Crystal  Symmetry  Case  Method  Remark  Result
monoclinic Ir2Ag5  #12  -  r²SCAN+rVV10  -  density of states within about 0.2 eV of the Fermi level 0.739 states/eV per atom
tetragonal Ta2NbAu  #123  -  PBEsol  -  density of states within about 0.2 eV of the Fermi level 0.879 states/eV per atom; mean Fermi velocity 3.858 10⁵ m/s; shear modulus (Hill average) 62.55 GPa; Young's modulus (Hill average) 170.3 GPa; elastic constant C11 276.1 GPa; elastic constant C12 178.3 GPa
tetragonal Pb2TiNbO6  #123  biaxial ε∥ = +2%, (001) plane  HSE06  -  density of states within about 0.2 eV of the Fermi level 0.216 states/eV per atom; energy relative to the unstrained cell 11.25 meV/atom; mean in-plane stress, positive in tension 6.901 GPa
orthorhombic Ag3CuNi2Sn2  #38  -  LDA  -  density of states within about 0.2 eV of the Fermi level 0.481 states/eV per atom
trigonal NiAsTe  #156  -  HSE06  -  density of states within about 0.2 eV of the Fermi level 0.331 states/eV per atom; mean Fermi velocity 8.661 10⁵ m/s
tetragonal Au3Li  #123  -  PBEsol  -  density of states within about 0.2 eV of the Fermi level 0.260 states/eV per atom; Drude plasma energy (mean over directions) 7.862 eV; Drude plasma energy (in the basal plane) 8.404 eV; Drude plasma energy (along c) 6.649 eV; resistivity times mean free path, ρλ (mean over directions) 9.917 10⁻¹⁶ Ω m²; resistivity times mean free path, ρλ (in the basal plane) 9.033 10⁻¹⁶ Ω m²
tetragonal MgSc3Pd2  #123  -  PBEsol  -  density of states within about 0.2 eV of the Fermi level 0.840 states/eV per atom; shear modulus (Hill average) 37.52 GPa; Young's modulus (Hill average) 97.37 GPa; elastic constant C11 143.4 GPa; elastic constant C12 76.22 GPa; elastic constant C13 59.27 GPa
CuTiF6  Fm-3m  -  LDA  -  density of states within about 0.2 eV of the Fermi level 0.440 states/eV per atom; spin polarisation near the Fermi level -100 %; largest spin moment on one atom 0.771 μB
orthorhombic HfTi2Si6  #21  -  r²SCAN  -  density of states within about 0.2 eV of the Fermi level 0.372 states/eV per atom
Ru2Al3  I4/mmm  -3% biaxial strain in the (110) plane  OFR2  -  density of states within about 0.2 eV of the Fermi level 0.247 states/eV per atom; energy relative to the unstrained cell 34.83 meV/atom; mean in-plane stress, positive in tension -14.39 GPa
orthorhombic Ag2AsS3  #44  -  LDA  doubtful: the average over energy may be far from the value at the Fermi level itself, and can even change the other way  density of states within about 0.2 eV of the Fermi level 0.422 states/eV per atom
rhombohedral CdScSe2  #166  -  PBEsol  -  density of states within about 0.2 eV of the Fermi level 0.617 states/eV per atom; mean Fermi velocity 3.394 10⁵ m/s; shear modulus (Hill average) 29.68 GPa; Young's modulus (Hill average) 75.79 GPa; elastic constant C11 101.1 GPa; elastic constant C12 32.04 GPa
hexagonal Sb2Te  #164  -  rVV10  -  density of states within about 0.2 eV of the Fermi level 0.058 states/eV per atom
NbPt2Ni  I-4m2  -  HSE06  -  density of states within about 0.2 eV of the Fermi level 0.333 states/eV per atom; mean Fermi velocity 5.715 10⁵ m/s
hexagonal AgNi2In  #194  in the MgNi2In lattice  HSE06  -  density of states within about 0.2 eV of the Fermi level 0.363 states/eV per atom
cubic Ba3GaO  #221  -  r²SCAN  -  density of states within about 0.2 eV of the Fermi level 0.936 states/eV per atom
Ga2At3  I41/amd  -0.75% biaxial strain in the (110) plane  LDA  doubtful  density of states within about 0.2 eV of the Fermi level 0.153 states/eV per atom
tetragonal V8Au  #139  biaxial ε∥ = +2%, (001) plane  TM  -  density of states within about 0.2 eV of the Fermi level 1.056 states/eV per atom
orthorhombic Sc2AlP  #63  -  PBEsol  -  density of states within about 0.2 eV of the Fermi level 0.394 states/eV per atom; shear modulus (Hill average) 49.20 GPa; Young's modulus (Hill average) 123.6 GPa; Poisson's ratio (Hill average) 0.257; longitudinal speed of sound in a polycrystal 6.876 km/s; transverse speed of sound in a polycrystal 3.934 km/s
Mo2MnVPt4  Cmmm  -  MS-B86bl  doubtful  density of states within about 0.2 eV of the Fermi level 0.680 states/eV per atom; spin polarisation near the Fermi level -1.06 %; largest spin moment on one atom 3.430 μB
orthorhombic Cu2CdPbS2Se2  #42  -  SCAN  -  density of states within about 0.2 eV of the Fermi level 0.229 states/eV per atom
Ru  -  -1% uniaxial deformation along [1-100]  AM05  -  density of states within about 0.2 eV of the Fermi level 0.763 states/eV per atom; mean Fermi velocity 6.782 10⁵ m/s; energy relative to the unstrained cell 2.316 meV/atom; uniaxial stress, positive in tension -5.755 GPa
trigonal BaIrRhO6  #149  -  LAK  -  density of states within about 0.2 eV of the Fermi level 0.376 states/eV per atom
hexagonal TiNiC  #189  -  HSE06  -  density of states within about 0.2 eV of the Fermi level 0.107 states/eV per atom
tetragonal BaSb2O6  #123  biaxial ε∥ = -1%, (001) plane  r²SCAN  -  density of states within about 0.2 eV of the Fermi level 0.164 states/eV per atom; energy relative to the unstrained cell 3.132 meV/atom; mean in-plane stress, positive in tension -3.655 GPa
NiAs-type ScTe  P63/mmc  +3% uniaxial strain along [11-20], other dimensions held  PBEsol  -  density of states within about 0.2 eV of the Fermi level 0.831 states/eV per atom; energy relative to the unstrained cell 6.809 meV/atom; uniaxial stress, positive in tension 2.831 GPa
tetragonal Zn4Si  #121  -  LDA  -  density of states within about 0.2 eV of the Fermi level 0.294 states/eV per atom
LaCu4Pd  F-43m  on the lattice of LaPt4Pd  LDA  -  density of states within about 0.2 eV of the Fermi level 0.698 states/eV per atom
rhombohedral PdPtNiSi3  #160  -  optB88-vdW  -  density of states within about 0.2 eV of the Fermi level 0.364 states/eV per atom
rhombohedral Cd2Sn2SeTe3  #160  -  r²SCAN  -  density of states within about 0.2 eV of the Fermi level 0.098 states/eV per atom; shear modulus (Hill average) 23.11 GPa; Young's modulus (Hill average) 60.25 GPa; elastic constant C11 81.94 GPa; elastic constant C12 35.75 GPa; elastic constant C13 37.37 GPa
MgTiPtCu  F-43m  -  BLYP  -  density of states within about 0.2 eV of the Fermi level 0.828 states/eV per atom; mean Fermi velocity 3.102 10⁵ m/s
tetragonal Ti4CuAg  #123  -  AM05  -  density of states within about 0.2 eV of the Fermi level 0.653 states/eV per atom